Computed values

FeSi3 (space group Fmmm) was studied in r2SCAN, where its ρ equals 4.38 g/cm3, its ΔE vs. competing phases equals 90 meV per atom, its cohesive energy equals 4.79 eV per atom and its N(EF) equals 0.26 per eV per atom.
Within r²SCAN+rVV10, As4La3 (space group P-1) is found to have a ρ of 5.93 g/cm3, a ΔE vs. competing phases of 62 meV per atom, a cohesive energy of 5.09 eV per atom and a N(EF) of 0.06 per eV per atom.
Within r2SCAN, HfV2 (space group I4_1/amd) is found to have a ρ of 9.26 g/cm3, a ΔE vs. competing phases of 29 meV per atom, a cohesive energy of 5.21 eV per atom and a N(EF) of 1.24 per eV per atom. When HfV2 (Laves C15, Fd-3m) is measured, the density is 9.3 g/cm³.
Within r²SCAN+rVV10, AlGe4NbRb12S18 (space group Cm) is found to have a ρ of 3.07 g/cm3 and a cohesive energy of 3.77 eV per atom.
Within r²SCAN+rVV10, O5PtSn3 (space group C2/c) is found to have a ρ of 8.87 g/cm3, a ΔE vs. competing phases of 61 meV per atom, a cohesive energy of 5.07 eV per atom and a N(EF) of 0.08 per eV per atom.
Within r²SCAN+rVV10, At6CdFr2Sr (space group P2_1/c) is found to have a ρ of 6.71 g/cm3 and a ΔE vs. competing phases of 7 meV per atom.
Within r²SCAN+rVV10, Ag5S3 (space group P21/c) is found to have a ρ of 6.84 g/cm3, a ΔE vs. competing phases of 29 meV per atom and a cohesive energy of 3.21 eV per atom.
FeLaO6SrTa (space group Pc) was studied in r²SCAN+U, where its ρ equals 7.14 g/cm3 and its ΔE vs. competing phases equals -3 meV per atom.
Within r²SCAN+rVV10, CuCoIn2Se5 (space group P-3) is found to have a ρ of 5.75 g/cm3, a ΔE vs. competing phases of 130 meV per atom, a cohesive energy of 3.50 eV per atom and a N(EF) of 0.16 per eV per atom.
YFeCuGe2 (space group P21/m) was studied in PBEsol, where its ρ equals 7.36 g/cm3, its ΔE vs. competing phases equals 25 meV per atom and its N(EF) equals 0.44 per eV per atom.
FeNbTe (space group F-43m) was studied in r2SCAN, where its ρ equals 8.69 g/cm3, its ΔE vs. competing phases equals 448 meV per atom, its cohesive energy equals 4.37 eV per atom and its N(EF) equals 0.80 per eV per atom.
Be3Bi2P4 (space group C2/c) was studied in r²SCAN+rVV10, where its ρ equals 5.28 g/cm3, its ΔE vs. competing phases equals 69 meV per atom, its cohesive energy equals 3.66 eV per atom and its N(EF) equals 0.04 per eV per atom.
AlP4Ti3 (space group P3m1) was studied in r²SCAN+rVV10, where its ρ equals 3.72 g/cm3, its ΔE vs. competing phases equals 86 meV per atom, its cohesive energy equals 5.18 eV per atom and its N(EF) equals 0.35 per eV per atom.
NiO5Sn2 (space group P2_1/m) was studied in r²SCAN+U+rVV10, where its ρ equals 6.55 g/cm3 and its ΔE vs. competing phases equals 110 meV per atom.
BPdSc (space group Cmmm) was studied in r2SCAN, where its ρ equals 6.76 g/cm3, its ΔE vs. competing phases equals 72 meV per atom, its cohesive energy equals 5.61 eV per atom and its N(EF) equals 0.28 per eV per atom.
TlCd5O(OH)6F5 (space group Pm) was studied in r²SCAN+rVV10, where its ρ equals 5.99 g/cm3, its ΔE vs. competing phases equals 13 meV per atom and its cohesive energy equals 3.56 eV per atom.
C2ThV (space group P6_3/mmc) was studied in r2SCAN, where its ρ equals 9.82 g/cm3, its ΔE vs. competing phases equals 344 meV per atom, its cohesive energy equals 6.64 eV per atom and its N(EF) equals 0.51 per eV per atom.
Within r2SCAN, MgSe (space group Pnma) is found to have a ρ of 3.19 g/cm3 and a cohesive energy of 3.53 eV per atom. When MgSe (phase not stated) is measured, the cohesive energy is 662 kJ/mol, or 3.43 eV per atom (heats of formation). When MgSe (rock salt, Fm-3m) is measured, the density is 4.21 g/cm³.
Within r²SCAN+rVV10, AlAs3V2 (space group I4/mmm) is found to have a ρ of 5.68 g/cm3, a ΔE vs. competing phases of 264 meV per atom, a cohesive energy of 4.18 eV per atom and a N(EF) of 0.23 per eV per atom.
Within r²SCAN+rVV10, MoO5W (space group P2_1/c) is found to have a ρ of 7.42 g/cm3, a ΔE vs. competing phases of 60 meV per atom, a cohesive energy of 6.29 eV per atom and a N(EF) of 0.12 per eV per atom.
Within r2SCAN, C2W3 (space group Pnma) is found to have a ρ of 16.54 g/cm3, a ΔE vs. competing phases of 201 meV per atom, a cohesive energy of 7.77 eV per atom and a N(EF) of 0.41 per eV per atom.
BaAu3GaS4 (space group Pna21) was studied in r2SCAN, where its ρ equals 6.63 g/cm3, its ΔE vs. competing phases equals 20 meV per atom and its cohesive energy equals 3.86 eV per atom.
Within r2SCAN, O7Pb2Ta2 (space group Ima2) is found to have a ρ of 9.41 g/cm3 and a cohesive energy of 6.23 eV per atom.
MoSi3 (space group P4_2/mnm) was studied in r2SCAN, where its ρ equals 4.35 g/cm3, its ΔE vs. competing phases equals 474 meV per atom, its cohesive energy equals 4.79 eV per atom and its N(EF) equals 0.40 per eV per atom.
In2S3 (space group R3m) (non-spin-polarized) was studied in r²SCAN+rVV10, where its ρ equals 4.52 g/cm3 and its cohesive energy equals 3.65 eV per atom. Experimentally, In2S3 (I41/amd) has a density of 4.63 g/cm³ and a cohesive energy of 3.45 eV per atom (heats of formation).
Cu5O4Ru (space group P4/mmm) was studied in r2SCAN, where its ρ equals 6.72 g/cm3, its ΔE vs. competing phases equals 274 meV per atom, its cohesive energy equals 4.11 eV per atom and its N(EF) equals 0.41 per eV per atom.
Within r²SCAN+rVV10, RuSbTe4 (space group Pm) is found to have a ρ of 7.30 g/cm3, a ΔE vs. competing phases of 76 meV per atom, a cohesive energy of 3.44 eV per atom and a N(EF) of 0.05 per eV per atom.
Within r²SCAN+rVV10, VSnAs2 (space group P63/mmc) is found to have a ρ of 6.76 g/cm3, a ΔE vs. competing phases of 247 meV per atom, a cohesive energy of 3.77 eV per atom and a N(EF) of 0.33 per eV per atom.
Within r2SCAN, MoN (space group Pnma) (non-spin-polarized) is found to have a ρ of 9.08 g/cm3, a cohesive energy of 5.72 eV per atom and a N(EF) of 0.357 per eV per atom. Experiment gives MoN (hexagonal) a density of 9.2 g/cm³ (298 K).
Within r²SCAN+rVV10, CuLiTe (space group P6_3mc) is found to have a ρ of 5.90 g/cm3, a ΔE vs. competing phases of 32 meV per atom and a cohesive energy of 3.33 eV per atom.
Ga4N5Y (space group Cmc2_1) was studied in r2SCAN, where its ρ equals 6.05 g/cm3, its ΔE vs. competing phases equals 54 meV per atom and its cohesive energy equals 4.80 eV per atom.
Within r2SCAN, In2Sn3Si2 (space group Cmcm) is found to have a ρ of 6.10 g/cm3, a ΔE vs. competing phases of 123 meV per atom, a cohesive energy of 3.29 eV per atom and a N(EF) of 0.36 per eV per atom.